Calculated properties

Mg2ScSn in P4/mmm, (001) biaxial strain, ε = -1.2% by SG4 → D(E) averaged from about 0.2 eV below to about 0.2 eV above EF 0.365 states/eV per atom, mean magnitude of the group velocity on the Fermi surface 6.544 10⁵ m/s, strain energy 2.968 meV atom⁻¹, average of the two in-plane principal stresses (tension taken as positive) -1.888 GPa
Hf2RuCu in Fm-3m, +1.6% axial strain in the [110] direction by MS-PBEl → D(E) averaged from about 0.2 eV below to about 0.2 eV above EF 0.686 states/eV per atom, mean magnitude of the group velocity on the Fermi surface 3.731 10⁵ m/s
YGaH6 in R-3m, (0001) biaxial strain, ε = -1% by HISS → D(E) averaged from about 0.2 eV below to about 0.2 eV above EF 0.033 states/eV per atom, strain energy 1.003 meV atom⁻¹, average of the two in-plane principal stresses (tension taken as positive) -1.943 GPa
CdPbSb2 in I-42d, on the lattice of CdSnSb2 by TM → D(E) averaged from about 0.2 eV below to about 0.2 eV above EF 0.086 states/eV per atom